Simulation summary

Crystal; Space group; Theory; HSE06 maximum directional coefficient of thermal expansion at 300 K [10⁻⁶/K]
CuPN₂; I4̄2d; first-order quasi-harmonic phonons in HSE06 (with r2SCAN's k-mesh correction); 13.0